First-principles data

When Gd3Ag2Al7 (space group R-3m) is calculated with r2SCAN meta-GGA, the calculated band gap is 0.00 eV.
When tetragonal KScSiO$_{4}$ (space group I$\bar{4}$) is calculated with DD-r²SCANH, the calculated band gap is 8.33 eV.
We ran HSE06 hybrid DFT on Mg2SeI2 (space group P-3m1) and found that its calculated band gap is 3.35 eV.
We ran r2SCAN meta-GGA on tetragonal CsMn$_{4}$As$_{3}$ (space group P4/mmm) and found that its calculated band gap is 0.67 eV.
When Fr2HfI6 (space group Fm-3m) is calculated with HSE06 hybrid DFT, the calculated band gap is 3.06 eV.
When triclinic Pr$_{4}$MgMn$_{3}$O$_{12}$ (space group P$\bar{1}$) is calculated with r2SCAN meta-GGA (remark: 4f levels left out), the calculated band gap is 0.00 eV.
We ran HSE06 hybrid DFT on monoclinic Be$_{7}$O$_{6}$F$_{2}$ (space group Cm) and found that its calculated band gap is 8.80 eV.
When tetragonal Tl$_{2}$HgSnS$_{4}$ (space group I$\bar{4}$2m) is calculated with HSEsol, the calculated band gap is 1.35 eV.